Calculated properties

## trigonal Ru3RhPt2 [P3m1, trigonal], neutral missing platinum atom (v_{Pt}) (next to 9 Pt and 3 Ru), 54-atom simulation cell, with respect to the elemental phases
DFT-PBEsol results
energy of formation: 1.17 eV

## MgCu2SnSe4 [I-42m], neutral Sn vacancy, 32-atom cell, from the pure elements
MACE-MPA-0 (machine-learned potential) results
energy of formation: 2.79 eV

## tetragonal HfZrBi [I4mm, tetragonal], neutral missing bismuth atom (v_{Bi}), 27-atom simulation cell, with respect to the elemental phases
DFT-PBEsol results
energy of formation: 3.21 eV

## orthorhombic SrLaSi3 [Cmcm, orthorhombic], neutral silicon self-interstitial (Si_{i}), 30-atom simulation cell, with respect to the elemental phases
DFT-PBEsol results
energy of formation: 2.38 eV